Computed values

| compound | space group | functional | absorptive part of the interband relative permittivity at 0.5 eV | absorptive part of the interband relative permittivity at 0.75 eV | absorptive part of the interband relative permittivity at 1 eV | absorptive part of the interband relative permittivity at 1.25 eV | absorptive part of the interband relative permittivity at 1.5 eV | absorptive part of the interband relative permittivity at 2 eV |
|---|---|---|---|---|---|---|---|---|
| Hf2Pd9Al | P4/mmm | DFT (r2SCAN) | 26 | 19 | 13 | 14 | 19 | 38 |
| YRe₄B₄ | P4₂/nmc, no. 137 | DFT (r2SCAN) | 111 | 77 | 46 | 26 | 23 | 23 |